Calculated properties

[LAK on r2SCAN geometries] amorphous In-Ga-Zn oxide (In:Ga:Zn = 1:3:2), metal with a share of the trapped electrons at interstitial H (charge -1; with two electrons trapped on metals) (remark: such values missed their lab check; a learned potential made the glass; some sites include a lasting rearrangement of the glass; most sites are probably less stable than at charge +1): maximum absolute ⁷¹Ga quadrupolar coupling constant C_Q among 20 sites where that atom is Ga = 43.0 MHz, 1σ scatter in the magnitude of C_Q(⁷¹Ga) over 20 sites occupied by Ga = 8.1 MHz